Simulation summary

According to PBE0-D3(BJ)//ωB97X-D3(BJ), the reactant complex of the gas-phase ligand exchange SiH2I2 + Al(N(CH3)2)3 → SiHI2N(CH3)2 + AlH(N(CH3)2)2 (singlet spin state) (remark: not checked against measurements) has an enthalpy at 298 K with respect to the infinitely separated reactants of -54.2 kJ mol⁻¹.